Within HISS, Cl on O's site in amorphous InGaZnO4 of low density (5.24 g/cm³) (Fermi level at the conduction band minimum, against ½Cl2 and ½O2) (remark: a learned potential made the glass; not checked against measurements) is found to have a site-to-site standard deviation of the formation energy in charge state +1 of 0.34 eV.